{"formula": "ZnTe", "sg": "F-43m", "experiment": "electron mass 0.12 m_e (weighted average over directions)", "xc": "MS-B86bl", "CBM effective mass [m0]": 0.09}
{"formula": "C12H12N2Te2", "sg": "P-1", "case": "at 4 GPa", "xc": "TASK", "CBM effective mass [m0]": 0.84}
{"formula": "Pb6HgSTe6", "sg": "R3m", "xc": "r2SCAN", "CBM effective mass [m0]": 0.33}
{"formula": "CoRh3Sb4P4", "sg": "P1", "xc": "r2SCAN", "remark": "doubtful", "CBM effective mass [m0]": 0.89}
{"formula": "MgScAlTe4", "sg": "I-4", "case": "-1% uniaxial strain along [110]", "xc": "HSE06", "CBM effective mass [m0]": 0.50}
{"formula": "CuAl3As2Se2", "sg": "P-4m2", "xc": "PBEsol", "CBM effective mass [m0]": 0.12}
{"formula": "C12H24N2S2", "sg": "P-1", "case": "at 4.5 GPa", "xc": "HSE06+D3(BJ)", "CBM effective mass [m0]": 2.21}
{"formula": "Li2MgCdSb2", "sg": "P-4m2", "xc": "LDA", "CBM effective mass [m0]": 0.09}
{"formula": "MgSiSe3", "sg": "C2/c", "xc": "TASK", "CBM effective mass [m0]": 0.50}
{"formula": "H4Hg2N2BrCl", "sg": "Pmm2", "case": "-1.2% biaxial strain in the (001) plane", "xc": "PBEsol", "CBM effective mass [m0]": 0.56}
{"formula": "C16H8F6O6S2", "sg": "P-1", "xc": "r2SCAN+D3(BJ)", "remark": "doubtful", "CBM effective mass [m0]": 2.79}
{"formula": "trirutile-type magnesium tantalate", "case": "-4.5% biaxial strain in the (001) plane, other dimensions held", "xc": "PBEsol", "remark": "doubtful", "CBM effective mass [m0]": 1.02}
{"formula": "MgSn2O3", "sg": "C2/m", "case": "-1% biaxial strain in the (001) plane", "xc": "LDA", "remark": "doubtful", "CBM effective mass [m0]": 0.66}
{"formula": "Zn2GaAl3O8", "sg": "Cm", "case": "on the lattice of Zn2InAl3O8", "xc": "r2SCAN", "CBM effective mass [m0]": 0.31}
{"formula": "La3CuZrS7", "sg": "P6_3", "xc": "HSE06", "CBM effective mass [m0]": 0.68}
{"formula": "SiI3At", "sg": "Pmn2_1", "xc": "rev-vdW-DF2", "CBM effective mass [m0]": 1.34}
{"formula": "CaBiAsO6", "sg": "P312", "xc": "vdW-DF3-opt2", "CBM effective mass [m0]": 0.41}
{"formula": "chlorogermane (GeH3Cl)", "sg": "Cmc2_1", "xc": "HSE06+D3", "CBM effective mass [m0]": 0.57}
{"formula": "InAl5P2As4", "sg": "P3m1", "case": "-1.5% biaxial strain in the (0001) plane, other dimensions held", "xc": "PBEsol", "CBM effective mass [m0]": 0.33}
{"formula": "AgHgSI", "sg": "Pmma", "case": "+0.8% biaxial strain in the (001) plane", "xc": "HSE06", "CBM effective mass [m0]": 0.26}
{"formula": "Cs4MgAs2", "sg": "R-3m", "xc": "PBEsol", "CBM effective mass [m0]": 0.24}
{"formula": "Mg2Y2O5", "sg": "P6_3/mmc", "xc": "SCAN", "CBM effective mass [m0]": 0.45}
{"formula": "RhTeCl", "sg": "C2/m", "xc": "r2SCAN+rVV10", "remark": "doubtful", "CBM effective mass [m0]": 0.44}
{"formula": "AlPSnS", "sg": "P3m1", "xc": "LDA", "remark": "doubtful: the gap is so narrow that the bands may be inverted", "CBM effective mass [m0]": 0.38}